First-principles data

Calculations on the junction between SrSnO3 and Sr0.5Ca0.5Zr0.75Sn0.25O3 (substrate: Sr0.5Ca0.5Zr0.75Sn0.25O3(001)) with a dielectric-dependent hybrid + SOC (remark: this method failed a lab check: barrier for electrons) yield an electron barrier from the first layer into the second of 2.184 eV.